Calculated properties

[symmetry alone (an inversion centre)] ScHf3N2 in P-3m1, #164: Fermi-surface-averaged spin splitting in r²SCAN = 0.000 meV